Calculated properties

| Compound | Symmetry | System | Functional | Remark | Volume that one added C atom takes up [Å³] |
|---|---|---|---|---|---|
| Zr8C4O3 | C2/m | interstitial C | DFT-r2SCAN | with one O atom pushed out of its site | 2.5 |